Calculated properties

At the LAK on r2SCAN geometries level, an In atom (bonded to 5 O at 2.07 to 2.22 Å) in amorphous InZnO_x (In/Zn = 2/1) (defect-free, quenched sample 5) (remark: such values missed their lab check, which had only other elements; a learned potential made the glass; the sign means little, as η is near 1) shows a quadrupole coupling constant C_Q of ¹¹⁵In of 106 MHz.

At the HSE06 on r2SCAN geometries level, an In atom (bonded to 5 O; 3.62 Å from the defect) at an O vacancy with one H 2.3 Å away (charge -1; as H on metal; the missing O was bonded to 1 In and 2 Zn; the metals nearest to the vacant site are Zn at 1.5 Å, Zn at 1.6 Å, In at 1.8 Å, In at 3.0 Å and In at 3.7 Å) in amorphous In-Zn oxide (In:Zn = 5:1) (remark: such values missed their lab check, which had only other elements; a learned potential made the glass; it may ionize in a larger cell; metals trap two of the electrons, and in HSE06 such forms are almost never as stable as charge +1) shows a quadrupole coupling constant C_Q of ¹¹⁵In of 120 MHz.

At the r2SCAN level, an In atom (bonded to 6 O; 3.40 Å from the defect) (the lower in coupling of 2 such) at an O vacancy holding one H (charge +1; as H on metal; the missing O was bonded to 2 In and 1 Ga; nearest metals In at 1.9 Å, In at 2.1 Å, Ga at 2.7 Å, Ga at 3.1 Å and Ga at 3.4 Å) in a-In–Ga–Zn–O with cation ratio In:Ga:Zn = 3:2:1 (remark: such values missed their lab check, which had only other elements; a learned potential made the glass) shows a quadrupole coupling constant C_Q of ¹¹⁵In of -281 MHz and a quadrupole asymmetry parameter η of 0.74.

At the HSE06 on r2SCAN geometries level, an In atom (bonded to 5 O; to 6 O without the defect; 3.01 Å from the defect) at interstitial H (charge +1; as a hydroxyl; nearest metals In at 2.3 Å, Ga at 2.4 Å, Ga at 2.7 Å, In at 3.0 Å and In at 3.2 Å) in amorphous InGaO_x (In/Ga = 2/1) (remark: such values missed their lab check, which had only other elements; a learned potential made the glass) shows a quadrupole coupling constant C_Q of ¹¹⁵In of -212 MHz.

According to LAK on r2SCAN geometries, an In atom (with a share of the trapped electrons; neighbours O at 2.13, 2.16, 2.41 and 2.50 Å; nearest metal In at 2.92 Å; 2.57 Å from the defect) at interstitial H (charge -1; as a hydroxyl; nearest metals Ga at 2.4 Å, Ga at 2.5 Å, In at 2.6 Å, Ga at 2.7 Å and In at 2.9 Å) in a-In–Ga–Zn–O with cation ratio In:Ga:Zn = 2:3:1 (remark: such values missed their lab check, which had only other elements; a learned potential made the glass; it may ionize in a larger cell; metals trap two of the electrons, and in HSE06 such forms are almost never as stable as charge +1) has a quadrupole coupling constant C_Q of ¹¹⁵In of 268 MHz and a quadrupole asymmetry parameter η of 0.85.

At the r2SCAN level, an In atom (bonded to 6 O; 3.52 Å from the defect) at an O vacancy holding two H (charge +2; as one H on metal and a hydroxyl; the missing O was bonded to 3 In and 1 Ga; nearest metals In at 2.0 Å, In at 2.2 Å, Ga at 2.4 Å, In at 2.8 Å and In at 3.8 Å) in amorphous InGaO_x (In/Ga = 1/1) (remark: such values missed their lab check, which had only other elements; a learned potential made the glass) shows a quadrupole coupling constant C_Q of ¹¹⁵In of -98 MHz and a quadrupole asymmetry parameter η of 0.16.